DFT results

At the r²SCAN level, Ti₂W₂AlC₃ [P6₃/mmc] shows a G of 153 GPa and a Young's modulus of elasticity of 382 GPa.

According to r2SCAN+rVV10, 1T-palladium diselenide has a volumetric mass density of 7.36 g/cc, an E_hull (compound itself excluded from the hull) of -43 meV/atom, an atomization energy per atom of 3.61 eV/atom and a density of states at the Fermi level of 0.39 per eV per atom. When PdSe2 (distorted pyrite-type orthorhombic, Pbca) is measured, the density is 6.77 g/cm³.

At the HSE level, La₂YAlO₆ [Cmc2₁] shows a calculated E_gap of 5.59 eV.

According to r2SCAN+rVV10, Li₄CdGe₂Te₃S₄ [C2] has a volumetric mass density of 3.88 g/cc, an E_hull (compound itself excluded from the hull) of 32 meV/atom and an atomization energy per atom of 3.37 eV/atom.

At the r²SCAN level, CuMgBeAlS₄ [Pc] shows an optical dielectric constant calculated with r2SCAN of 5.08.

According to HSE06, as a correction to r2SCAN+rVV10, the (100) surface of Li2Ca5(CO3)6·2H2O [P21/c] has a HSE06 depth of the valence band maximum below the vacuum level of 6.87 eV and an E_vac − E_CBM (HSE06, most stable face) of 0.32 eV.

According to HSE, Ca₇SnGe₁₂O₃₂ [Cm] has an E_form of -2.11 eV/atom.

At the r2SCANh level, Ca₈Ni₁₅SiO₂₄(O₂)₈ [Pm] (remark: the magnetic order is undecided) shows a magnetic moment of 0.03 μB per atom.